Simulation summary

We ran r²SCAN+rVV10 on Y8SiP3Te4 (R-3m) and found that its absorption cross section per particle volume (C_abs/V) for a small sphere immersed in water, 400 to 700 nm is 12 μm²/μm³ and its absorption cross section per particle volume (C_abs/V) for a small sphere immersed in water, 700 to 1350 nm is 11 μm²/μm³.

We ran r2SCAN meta-GGA on Sc3SbPO (P2_1/m) and found that its Sc-3d N(E_F) per eV per Sc atom is 0.64, its Sb-5s N(E_F) per eV per Sb atom is 0.003, its Sb-5p N(E_F) per eV per Sb atom is 0.080, its P-3p N(E_F) per eV per P atom is 0.036 and its O-2p N(E_F) per eV per O atom is 0.036.